DFT results

C1 N1 Ti2 (I4_1/amd), O bound to the C vacancy, O next to 6 Ti, one N atom moved from its own site to a site of C | RPBE on rescaled r2SCAN geometries (remark: not checked against measurements; the lowest interstitial has a host atom off its site, which may take a high barrier to reach; in the undisturbed crystal it would dissolve less, bind to vacancies much more strongly and perhaps move faster; the lone vacancy reconstructs, with one N atom moved from its own site to a site of C) | binding energy E_b between the vacancy and the O interstitial (zero-point vibrations omitted, positive if binding is favourable) 4.82 eV | E_b(O–vacancy) for interstitial O (positive = bound, incl. r²SCAN ZPE) 4.82 eV
Re (P6_3/mmc), O at a vacancy trap site, O next to 3 Re | r2SCAN+rVV10 on rescaled r2SCAN geometries (remark: not checked against measurements) | binding energy E_b between the vacancy and the O interstitial (zero-point vibrations omitted, positive if binding is favourable) 2.20 eV | E_b(O–vacancy) for interstitial O (positive = bound, incl. r²SCAN ZPE) 2.23 eV